Q: What does DD-PBE0 on HSE06 geometries give for the Ru_Ga defect in wurtzite GaN (P6₃mc, No. 186) (charge -1, spin 2, about Cs symmetry, nucleus: Ga with 4 N at 1.91 to 1.96 Å, 3.22 Å from the atom with the most spin, mean of 4 alike) (remark: the ground state is unsure)?
A: The nuclear quadrupole coupling constant (NQCC) of gallium-69 is -10.8 MHz and the Voronoi spin population of the atom is 0.017 electrons.